amorphous In-Ga-Zn oxide (In:Ga:Zn = 4:1:1), O atom (bonded to 4 In; 3.19 Å from the defect) at an O vacancy holding one H (charge +1; as H on metal; the missing O was bonded to 2 In, 1 Ga and 1 Zn; nearest metals Ga at 1.9 Å, In at 2.3 Å, Zn at 2.5 Å, In at 2.7 Å and In at 3.9 Å) / HSE06 on r2SCAN geometries (remark: such values missed their lab check; a learned potential made the glass) / C_Q (e²qQ/h) of ¹⁷O 2.09 MHz
amorphous InGaZnO4 quenched at 3 K/ps, O atom (neighbours Ga at 2.11 Å (which has 5 O), In at 2.16 Å (5 O), In at 2.18 Å (5 O), In at 2.20 Å (6 O); 3.09 Å from the defect) at an O vacancy (charge +2; the missing O was bonded to 1 Ga and 2 Zn; nearest metals Zn at 2.1 Å, Ga at 2.1 Å, Zn at 2.9 Å, In at 2.9 Å and Ga at 3.1 Å) / LAK on r2SCAN geometries (remark: such values missed their lab check; a learned potential made the glass; includes a lasting rearrangement of the glass) / C_Q (e²qQ/h) of ¹⁷O -1.39 MHz / quadrupolar asymmetry parameter η_Q 0.89
amorphous gallium zinc oxide with an atomic Ga:Zn ratio of 1:5, O atom (bonded to 4 Zn at 1.95 to 2.01 Å), quenched structure 3, no defects / LAK on r2SCAN geometries (remark: such values missed their lab check; a learned potential made the glass) / C_Q (e²qQ/h) of ¹⁷O -2.48 MHz
amorphous indium gallium oxide with an atomic In:Ga ratio of 1:5, O atom (bonded to 2 In and 1 Ga; 3.21 Å from the defect) at an O vacancy holding one H (charge -1; as H on metal; the missing O was bonded to 1 In and 2 Ga; nearest metals In at 1.8 Å, Ga at 2.0 Å, Ga at 2.2 Å, Ga at 3.3 Å and Ga at 3.5 Å) / HSE06 on r2SCAN geometries (remark: such values missed their lab check; a learned potential made the glass; metals trap two of the electrons, and in HSE06 such forms are almost never as stable as charge +1) / C_Q (e²qQ/h) of ¹⁷O 3.63 MHz
amorphous gallium zinc oxide with an atomic Ga:Zn ratio of 1:1, O atom (bonded to 1 Ga and 3 Zn; 2.58 Å from the defect) at interstitial H (charge -1; as a hydroxyl; nearest metals Zn at 2.4 Å, Zn at 2.5 Å, Ga at 2.6 Å, Ga at 2.8 Å and Zn at 3.0 Å) / HSE06 on r2SCAN geometries (remark: such values missed their lab check; a learned potential made the glass; metals trap two of the electrons; includes a lasting rearrangement of the glass; the sign means little, as η is near 1) / C_Q (e²qQ/h) of ¹⁷O -3.71 MHz
amorphous indium zinc oxide with an atomic In:Zn ratio of 1:2, O atom (bonded to 1 In and 3 Zn; 3.94 Å from the defect) at an O vacancy holding two H (charge +2; as one H on metal and a hydroxyl; the missing O was bonded to 2 In and 2 Zn; nearest metals In at 2.1 Å, Zn at 2.1 Å, Zn at 2.4 Å, In at 2.8 Å and Zn at 3.0 Å) / LAK on r2SCAN geometries (remark: such values missed their lab check; a learned potential made the glass) / C_Q (e²qQ/h) of ¹⁷O 2.77 MHz
amorphous In-Ga-Zn oxide (In:Ga:Zn = 3:2:1), O atom (bonded to 3 In and 1 Zn at 2.09 to 2.18 Å), defect-free, quenched sample 8 / LAK on r2SCAN geometries (remark: such values missed their lab check; a learned potential made the glass) / C_Q (e²qQ/h) of ¹⁷O 2.18 MHz
amorphous Ga-Zn oxide (Ga:Zn = 1:2), O atom (bonded to 1 Ga and 3 Zn; 2.95 Å from the defect) at an O vacancy holding one H (charge +1; as H on metal; the missing O was bonded to 1 Ga and 2 Zn; nearest metals Ga at 1.7 Å, Zn at 1.9 Å, Zn at 3.3 Å, Zn at 3.3 Å and Ga at 3.3 Å) / r2SCAN (remark: such values missed their lab check; a learned potential made the glass) / C_Q (e²qQ/h) of ¹⁷O 2.53 MHz / quadrupolar asymmetry parameter η_Q 0.80